DFT-PBEsol predicts that WRu6Ti5 (space group Cmmm) (remark: without LO-TO splitting) has a highest zone-center phonon of 327 cm-1.